Task: estimate the r²SCAN+rVV10 result for a 4-layer stack of InSe in AbbA CaaC AccA CbbC stacking (sites lettered from the bottom, anions in capitals) (remark: not checked against measurements).
Answer: difference in mean electrostatic potential at the atomic sites (layer 2 minus layer 1, counted from the bottom) 15.3 mV, interlayer electron transfer from layer 1 up to layer 2 -0.43 ×10¹² cm⁻², difference in mean electrostatic potential at the atomic sites (layer 3 minus layer 2, counted from the bottom) 0.0 mV, interlayer electron transfer from layer 2 up to layer 3 0.00 ×10¹² cm⁻², difference in mean electrostatic potential at the atomic sites (layer 4 minus layer 3, counted from the bottom) -15.2 mV and interlayer electron transfer from layer 3 up to layer 4 0.43 ×10¹² cm⁻²

Q: What does optB86b-vdW give for a 3-layer stack of WSi2N4 in AbBcBbA CaAbAaC AbBcBbA stacking (stacking sequence read from the bottom up, capital letters denote anions) (remark: not checked against measurements)?
A: The difference in mean electrostatic potential at the atomic sites (layer 2 minus layer 1, counted from the bottom) is -133.8 mV and the difference in mean electrostatic potential at the atomic sites (layer 3 minus layer 2, counted from the bottom) is 133.8 mV.

Q: What does rev-vdW-DF2 with spin-orbit coupling give for a 5-layer stack of BN in Ab Bc Ca Bc Ab stacking (sites lettered from the bottom, anions in capitals) (remark: not checked against measurements)?
A: The difference in mean electrostatic potential at the atomic sites (layer 2 minus layer 1, counted from the bottom) is 163.0 mV, the difference in mean electrostatic potential at the atomic sites (layer 3 minus layer 2, counted from the bottom) is 137.1 mV, the difference in mean electrostatic potential at the atomic sites (layer 4 minus layer 3, counted from the bottom) is -137.1 mV and the difference in mean electrostatic potential at the atomic sites (layer 5 minus layer 4, counted from the bottom) is -163.0 mV.

Q: What does r²SCAN+rVV10 give for a 5-layer MoSe$_{2}$ slab with the stacking sequence AbA BcB AbA BcB AbA (stacking sequence read from the bottom up, capital letters denote anions) (remark: not checked against measurements)?
A: The difference in mean electrostatic potential at the atomic sites (layer 2 minus layer 1, counted from the bottom) is -38.3 mV, the interlayer electron transfer from layer 1 up to layer 2 is 1.42 ×10¹² cm⁻², the difference in mean electrostatic potential at the atomic sites (layer 3 minus layer 2, counted from the bottom) is 46.2 mV, the interlayer electron transfer from layer 2 up to layer 3 is -1.54 ×10¹² cm⁻², the difference in mean electrostatic potential at the atomic sites (layer 4 minus layer 3, counted from the bottom) is -46.2 mV and the interlayer electron transfer from layer 3 up to layer 4 is 1.54 ×10¹² cm⁻².

Task: estimate the rev-vdW-DF2 with spin-orbit coupling result for a 5-layer stack of WS2 in AbA BcB AbA BcB CbC stacking (stacking sequence read from the bottom up, capital letters denote anions) (remark: not checked against measurements).
Answer: difference in mean electrostatic potential at the atomic sites (layer 2 minus layer 1, counted from the bottom) -50.7 mV, difference in mean electrostatic potential at the atomic sites (layer 3 minus layer 2, counted from the bottom) 59.3 mV, difference in mean electrostatic potential at the atomic sites (layer 4 minus layer 3, counted from the bottom) -60.4 mV and difference in mean electrostatic potential at the atomic sites (layer 5 minus layer 4, counted from the bottom) -9.1 mV

Q: What does DFT (LDA) give for 5L-WSe$_{2}$ (AbA BcB CaC AbA BcB) (stacking sequence read from the bottom up, capital letters denote anions) (remark: not checked against measurements)?
A: The difference in mean electrostatic potential at the atomic sites (layer 2 minus layer 1, counted from the bottom) is -52.2 mV, the difference in mean electrostatic potential at the atomic sites (layer 3 minus layer 2, counted from the bottom) is -65.8 mV, the difference in mean electrostatic potential at the atomic sites (layer 4 minus layer 3, counted from the bottom) is -65.6 mV and the difference in mean electrostatic potential at the atomic sites (layer 5 minus layer 4, counted from the bottom) is -78.1 mV.

Task: estimate the rev-vdW-DF2 with spin-orbit coupling result for a 5-layer stack of MoS2 in AbA BcB CaC AbA BaB stacking (stacking sequence read from the bottom up, capital letters denote anions) (remark: not checked against measurements).
Answer: difference in mean electrostatic potential at the atomic sites (layer 2 minus layer 1, counted from the bottom) -52.8 mV, difference in mean electrostatic potential at the atomic sites (layer 3 minus layer 2, counted from the bottom) -62.9 mV, difference in mean electrostatic potential at the atomic sites (layer 4 minus layer 3, counted from the bottom) -63.3 mV and difference in mean electrostatic potential at the atomic sites (layer 5 minus layer 4, counted from the bottom) -10.3 mV

Q: What does DFT (LDA) give for a 4-layer stack of H-MoTe2 in AbA BcB CbC BaB stacking (stacking sequence read from the bottom up, capital letters denote anions) (remark: not checked against measurements)?
A: The difference in mean electrostatic potential at the atomic sites (layer 2 minus layer 1, counted from the bottom) is -51.3 mV, the difference in mean electrostatic potential at the atomic sites (layer 3 minus layer 2, counted from the bottom) is -5.4 mV and the difference in mean electrostatic potential at the atomic sites (layer 4 minus layer 3, counted from the bottom) is -77.3 mV.

Task: estimate the optB86b-vdW result for a stack of α-In2Se3-type In2S3 (fourfold side down), α-In2Se3-type In2S3 (fourfold side down) and α-In2Se3-type In2S3 (fourfold side up) (bottom to top) in AbBcA BaAcB AcBbA stacking (stacking sequence read from the bottom up, capital letters denote anions) (remark: not checked against measurements; rough, as the gap is nearly or fully closed).
Answer: difference in mean electrostatic potential at the atomic sites (layer 2 minus layer 1, counted from the bottom) -1139.4 mV and difference in mean electrostatic potential at the atomic sites (layer 3 minus layer 2, counted from the bottom) 83.1 mV

Task: estimate the HSE06 on r²SCAN+rVV10 geometries result for a 5-layer stack of GaS in AbbA BccB AbbA BccB AbbA stacking (stacking sequence read from the bottom up, capital letters denote anions) (remark: not checked against measurements).
Answer: difference in mean electrostatic potential at the atomic sites (layer 2 minus layer 1, counted from the bottom) 0.3 mV, difference in mean electrostatic potential at the atomic sites (layer 3 minus layer 2, counted from the bottom) 7.5 mV, difference in mean electrostatic potential at the atomic sites (layer 4 minus layer 3, counted from the bottom) -7.5 mV and difference in mean electrostatic potential at the atomic sites (layer 5 minus layer 4, counted from the bottom) -0.3 mV